1. Si–Si bond cleavage in Si(SiH3)3-SiH3 (a cluster model of silicon) via acid hydrolysis with aqueous H3O⁺, 3 additional explicit water molecules, 1 M etchant, dissociative pathway: B3LYP-D4/C-PCM (remark: this method missed its lab check; probably too high, as the hydronium must stay beside the bond) ΔG at 25 °C from the lower to the upper of the two points defining the ωB97M-V barrier 211.5 kJ mol⁻¹
2. hydrolysis of the Si-Si bond in Si(OH)3-SiH2SiH3 (a cluster model of silicon) in aqueous solution, microsolvated by 3 additional waters, in pure water, associative channel: B3LYP-D4/C-PCM (remark: this method missed its lab check) ΔG at 25 °C from the lower to the upper of the two points defining the ωB97M-V barrier 102.2 kJ mol⁻¹
3. Ge-O bond breaking by H3PO4(aq) in GeO2 modeled as a Ge(OGeH3)2(OH)-OGeH3 cluster, 3 additional explicit water molecules, 1 M etchant, associative mechanism: B3LYP-D4/C-PCM (remark: this method missed its lab check) ΔG at 25 °C from the lower to the upper of the two points defining the ωB97M-V barrier 20.7 kJ mol⁻¹
4. the aqueous cleavage of the Ge-Ge bond of Ge(GeH3)(OH)2-GeH3 (a cluster model of germanium) by water, 2 further explicit waters, in pure water, direct path with no adduct: B3LYP-D4/C-PCM (remark: this method missed its lab check; ωB97M-V's barriers for Ge and SiGe are far above those from measured etch rates) ΔG at 25 °C from the lower to the upper of the two points defining the ωB97M-V barrier 156.3 kJ mol⁻¹
5. the aqueous cleavage of the Si-O bond of Si(C(CH3)3)(CH3)2-OSiH3 (a cluster model of a silylated oxide or low-k film) by OH⁻, 3 further explicit waters, etchant at 1 mol/L, associative path: B3LYP-D4/C-PCM (remark: this method missed its lab check) ΔG at 25 °C from the lower to the upper of the two points defining the ωB97M-V barrier 110.0 kJ mol⁻¹
6. the aqueous cleavage of the Si-N bond of Si(NHSiH3)(NH2)2-NH2 (a cluster model of silicon nitride) by water (helped by NH3), 3 further explicit waters, etchant at 1 mol/L, associative path: B3LYP-D4/C-PCM (remark: this method missed its lab check; ωB97M-V's Si-N barriers are far below those from measured etch rates) ΔG at 25 °C from the lower to the upper of the two points defining the ωB97M-V barrier 74.7 kJ mol⁻¹
7. aqueous cleavage of the Si-H bond of SiH3-H by F⁻ with NH4⁺, 1 M pre-complexed etchant, +3 explicit H2O, associative route: B3LYP-D4/C-PCM (remark: this method missed its lab check) ΔG at 25 °C from the lower to the upper of the two points defining the ωB97M-V barrier 102.3 kJ mol⁻¹
8. the aqueous cleavage of the Si-N bond of Si(OH)F2-NHSiH3 (a cluster model of silicon nitride) by H2PO4⁻, 3 further explicit waters, etchant at 1 mol/L, associative path: B3LYP-D4/C-PCM (remark: this method missed its lab check; ωB97M-V's Si-N barriers are far below those from measured etch rates) ΔG at 25 °C from the lower to the upper of the two points defining the ωB97M-V barrier 17.1 kJ mol⁻¹
9. HF2⁻-induced splitting of SiH2(OH)-SnH3 (SiGeSn model cluster) at its Si–Sn bond under aqueous conditions, 3 additional explicit water molecules, 1 M etchant, associative mechanism: B3LYP-D4/C-PCM (remark: this method missed its lab check; rough, as its top isn't a saddle) ΔG at 25 °C from the lower to the upper of the two points defining the ωB97M-V barrier 61.7 kJ mol⁻¹
10. Ti-O bond breaking by acid hydrolysis (H3O⁺, aqueous) in the Ti(OH)2F-OTi(OH)3 cluster model of TiO2, 1 M etchant, +3 explicit H2O, hydrolytic cleavage: B3LYP-D4/C-PCM (remark: this method missed its lab check; the metal has fewer neighbors than in many solids, so may react far more easily than its film; the metal may hold too few waters; ωB97M-V's barriers on metals are below measured ones; forms with a further bridge, which can be much lower, were left out) ΔG at 25 °C from the lower to the upper of the two points defining the ωB97M-V barrier 38.0 kJ mol⁻¹
11. aqueous cleavage of the Si-Si bond of Si(OSiH3)2(SiH3)-SiH3 (a cluster model of silicon under its native oxide) by F⁻, 3 additional explicit water molecules, 1 M etchant, associative mechanism: B3LYP-D4/C-PCM (remark: this method missed its lab check; B3LYP-D4 and ωB97M-V disagree, so the saddle may be misplaced) ΔG at 25 °C from the lower to the upper of the two points defining the ωB97M-V barrier 91.3 kJ mol⁻¹
12. OH⁻-induced splitting of SiF3-Ge(GeH3)3 (SiGe model cluster) at its Si–Ge bond under aqueous conditions, 3 additional explicit water molecules, 1 M etchant, associative mechanism: B3LYP-D4/C-PCM (remark: this method missed its lab check; rough, as its top isn't a saddle; ωB97M-V's barriers for Ge and SiGe are far above those from measured etch rates) ΔG at 25 °C from the lower to the upper of the two points defining the ωB97M-V barrier 38.4 kJ mol⁻¹
13. aqueous cleavage of the Ti-N bond of Ti(NH2)3-NHTi(NH2)3 (a cluster model of a nitrogen-rich nitride of Ti) by acid hydrolysis with H3O⁺, 1 M etchant, +3 explicit H2O, hydrolytic cleavage: B3LYP-D4/C-PCM (remark: this method missed its lab check; the metal has fewer neighbors than in many solids, so may react far more easily than its film; the metal may hold too few waters; ωB97M-V's barriers on metals are below measured ones; forms with a further bridge, which can be much lower, were left out) ΔG at 25 °C from the lower to the upper of the two points defining the ωB97M-V barrier 24.9 kJ mol⁻¹
14. aqueous oxidation of the Si-Si bond of SiH(OH)-SiH2 in the ring SiH(OH)(SiH2)3 (a cluster model of amorphous silicon) by H2O2, 3 more waters included explicitly, 1 mol dm⁻³ etchant, oxidation proceeds stepwise: B3LYP-D4/C-PCM (remark: this method missed its lab check) ΔG at 25 °C from the lower to the upper of the two points defining the ωB97M-V barrier 76.2 kJ mol⁻¹
15. breaking by water, helped by NH3, of the Si-Si bond of an edge SiF2-Si on a ten-atom silicon cage capped with H (a (100)-face cluster model of silicon), in aqueous solution, 3 additional explicit water molecules, 1 M etchant, associative mechanism: B3LYP-D4/C-PCM (remark: this method missed its lab check) ΔG at 25 °C from the lower to the upper of the two points defining the ωB97M-V barrier 43.1 kJ mol⁻¹
16. hydrolysis of the Si-Si bond in SiH(SiH3)2-SiH3 (a cluster model of silicon) in aqueous solution, 1 further explicit water, in pure water, direct path with no adduct: B3LYP-D4/C-PCM (remark: this method missed its lab check; a structure keeps a stray imaginary mode) ΔG at 25 °C from the lower to the upper of the two points defining the ωB97M-V barrier 174.9 kJ mol⁻¹
17. Ge-O bond breaking by HF(aq) in GeO2 modeled as a Ge(OH)3-OGe(OH)3 cluster, no added explicit water, 1 mol L⁻¹ etchant, associative reaction path: B3LYP-D4/C-PCM (remark: this method missed its lab check) ΔG at 25 °C from the lower to the upper of the two points defining the ωB97M-V barrier 69.2 kJ mol⁻¹
18. Si-Si scission by OH⁻(aq) (Si model cluster: Si(SiH3)F2-SiH3), 2 additional explicit water molecules, 1 M etchant, associative mechanism: B3LYP-D4/C-PCM (remark: this method missed its lab check) ΔG at 25 °C from the lower to the upper of the two points defining the ωB97M-V barrier 53.3 kJ mol⁻¹
19. Si–C bond cleavage in the SiC or SiCO cluster model SiF3-CH2CH2SiH3 by OH⁻ in aqueous solution, 3 additional explicit water molecules, 1 M etchant, associative mechanism: B3LYP-D4/C-PCM (remark: this method missed its lab check) ΔG at 25 °C from the lower to the upper of the two points defining the ωB97M-V barrier 157.2 kJ mol⁻¹
20. aqueous cleavage of the Si-Si bond of SiH(OSiH3)2-SiH3 (a cluster model of silicon's native oxide) by acid hydrolysis with H3O⁺, 3 additional explicit water molecules, 1 M etchant, direct pathway without adduct formation: B3LYP-D4/C-PCM (remark: this method missed its lab check; probably too high, as the hydronium must stay beside the bond) ΔG at 25 °C from the lower to the upper of the two points defining the ωB97M-V barrier 174.1 kJ mol⁻¹